Calculated properties

## Ti2Zr2GeSi in P4mm
LAK results
remark: doubtful: the average over energy may be far from the value at the Fermi level itself, and can even change the other way
near-Fermi-level density of states (DOS, window half-width ≈ 0.2 eV): 0.764 states/eV per atom

## NbCoSi in F-43m, #216, uniaxial strain ∥ [111]: +1.5%
r2SCAN50 results
calculated direct gap Eg,dir: 3.794 eV